According to HSE06 on r²SCAN geometries, an O atom (bonded to 3 In and 1 Ga; 3.31 Å from the defect) at an O vacancy (charge +2; the missing O was bonded to 1 Ga and 3 Zn; nearest metals Zn at 2.4 Å, Zn at 2.5 Å, Zn at 2.6 Å, Ga at 2.7 Å and In at 3.1 Å) in amorphous oxide with a metal composition of In:Ga:Zn = 3:2:1 (remark: such values missed their lab check; a learned potential made the glass) has a ¹⁷O quadrupole coupling constant (C_Q) of 3.84 MHz.

At the RPBE level, diffusion of the W self-interstitial along the coincidence interface of tetragonal WSi2(110) with Ta-terminated WC-type TaN(0001) (matched at 4:9 surface cells, rotated by 0.2°, TaN strained by 3.1% and 2.3%) (remark: the same calculation in r2SCAN missed its lab check; an idealized interface; may depend on the cell's width; the defect's lowest form includes an antisite, and might come apart; a path might leave an antisite behind) shows a migration energy along [-111] of 2.95 eV, an Em (in-plane, ⊥ [-111]) of 2.95 eV, a minimum migration barrier over directions, relative to the bulk value of 1.41 eV and a migration barrier in the easiest direction minus the bulk's, plus the segregation energy of -2.89 eV.

At the RPBE//r²SCAN+rVV10 level, the reaction O-H* + Si2Cl6 → O-Si(SiCl3)Cl2* + HCl (first ligand exchange; SiCl3 = trichlorosilyl) on low-quartz SiO2(0001) with 9.7 geminal silanols per nm² (1.44 nm² supercell) (remark: r2SCAN+rVV10 missed its lab check on barriers; a higher saddle may lie on the way; the saddle covers only part of the step) shows an activation barrier from the adsorbed state of 1.49 eV, an ETS − E(separated reactants) of 1.96 eV, a reverse activation energy from the adsorbed products of 1.15 eV and an overall activation energy, largest rise from any state to a later one, with desorption included of 1.96 eV.

At the r²SCAN-D4/SMD//B3LYP-D4 level, the breaking of the Si-N bond by OH⁻(aq) in SiN_x modeled as the cluster Si(OH)3-NHSi(NH2)3 (3 extra explicit H2O, [etchant] = 1 M, associative pathway) (remark: this method missed its lab check; ωB97M-V's Si-N barriers are far below those from measured etch rates) shows a Gibbs free energy barrier at 25 °C (largest rise from the reactants or any preceding minimum) of 48.7 kJ mol⁻¹ and a log10 of the pseudo-first-order Eyring rate constant per bond in s⁻¹ at 25 °C and 1 mol/L etchant of 4.3.